Simulation summary

We ran HSE06 hybrid DFT on a (100) slab of orthorhombic perovskite YInO3 (terminated by 2 O over YO, from the bulk band edges) and found that its ionization potential is 6.82 eV.
We ran HSE06 hybrid DFT on the (001) surface of AgZn2InS4 (I-42m) (ending in half a plane of Zn over 2 S, from the bulk band edges) and found that its ionization potential is 6.10 eV.
When a (110) slab of Ca2SnO4 (Pbam) (terminated by Ca over O, from the bulk band edges) is calculated with HSE06 hybrid DFT, the ionization potential is 5.37 eV.
We ran HSE06 hybrid DFT on a (100) slab of beta-Sr2VO4 (terminated by O over SrO, from the bulk band edges) (remark: The ionisation energy lies outside the usual range, so it may be wrong) and found that its ionization potential is 4.22 eV.
We ran r2SCAN meta-GGA on a (001) slab of ordered Sr0.5Ca0.5N (C2/m) (terminated by Ca over N, from the bulk band edges) and found that its ionization potential is 2.07 eV.
We ran r2SCAN meta-GGA on a (210) slab of Mg2(BO3)F (Pnma) (terminated by O2F over O, from the bulk band edges) and found that its ionization potential is 6.45 eV.
We ran HSE06 hybrid DFT on the (100) surface of Ga4Sb3As (P-43m) (ending in half a plane of SbAs over 2 Ga, from the bulk band edges) and found that its ionization potential is 4.91 eV.
We ran r2SCAN meta-GGA on the (010) surface of CuInS2 (Pna21) (ending in S over CuIn, from the bulk band edges) and found that its ionization potential is 5.21 eV. In experiments on CuInS2 (I-42d), the ionisation energy is 5.05 eV.
When the (11-20) surface of BiZn2SbO6 (R3) (ending in O over 2 O and BiZn2Sb, from the bulk band edges) is calculated with HSE06 hybrid DFT, the ionization potential is 7.20 eV.
We ran HSE06 hybrid DFT on a (010) slab of Na3MgHP2O8 (P-1) (terminated by half a plane of NaMg over 2 O, from the bulk band edges) and found that its ionization potential is 6.88 eV.
When a (110) slab of clinopyroxene NaMnGe2O6 (terminated by O over MnO, from the bulk band edges) is calculated with r²SCAN+U, the ionization potential is 6.13 eV.
We ran HSE06 hybrid DFT on a (001) slab of Hf2NiRuSb2 (I-42d) (terminated by NiRu over Hf2Sb2, from the bulk band edges) and found that its ionization potential is 4.17 eV.
We ran r2SCAN meta-GGA on a (20-1) slab of FeMo2S4 (C2/c) (terminated by half a plane of S over Mo, Mo, half a plane of S, half a plane of S, 2 S and 2 S, from the bulk band edges) and found that its ionization potential is 4.98 eV.
We ran HSE06 hybrid DFT on the (211) surface of cubic ZrO2 (Fm-3m) (ending in half a plane of ZrO2 over ZrO2, from the bulk band edges) and found that its ionization potential is 7.32 eV.
We ran HSE06 hybrid DFT on a (0001) slab of Rb2NbF6 (P-3m1) (terminated by Rb over 3 F, from the bulk band edges) and found that its ionization potential is 3.99 eV.
When a (01-12) slab of Rb4CdBr6 (R-3c) (terminated by half a plane of Rb over Br, from the bulk band edges) is calculated with HSE06 hybrid DFT, the ionization potential is 5.28 eV.